DFT results

r2SCAN+rVV10 predicts that the (001) ScIn3Ti2Se10 surface (space group #12) has a valence band maximum below the vacuum level of 5.3 eV. r²SCAN predicts that the (130) surface of Tl2Ca2O5 (space group Cmc21) has a valence band maximum below the vacuum level of 4.8 eV. r²SCAN gives the (001) SnGeTe2 surface (space group #10) a valence band maximum below the vacuum level of 4.5 eV. r2SCAN+rVV10 gives the (100) Tl2LaSbS4 surface (space group #5) a valence band maximum below the vacuum level of 4.5 eV. r²SCAN predicts that the (110) CoTaO4 surface (space group #113) (ISPIN = 1) has a valence band maximum below the vacuum level of 6.9 eV. r2SCAN+D4 predicts that the (001) SiS surface (space group #62) has a valence band maximum below the vacuum level of 5.1 eV. r2SCAN+rVV10 predicts that the (010) GaSCl surface (space group #31) has a valence band maximum below the vacuum level of 8.0 eV. r²SCAN gives the (0001) GeSiBr surface (space group #194) a valence band maximum below the vacuum level of 5.3 eV.